DFT results

Sc7Co2Te2 (space group Imm2) / r2SCAN / nearest-neighbour bond length d(Sc–Co): 2.59 Å / nearest-neighbour bond length d(Sc–Te): 2.96 Å
RbHgBeF6 (space group C2) / r2SCAN / nearest-neighbour bond length d(Be–F): 1.54 Å / nearest-neighbour bond length d(Hg–F): 1.99 Å / nearest-neighbour bond length d(Rb–F): 2.84 Å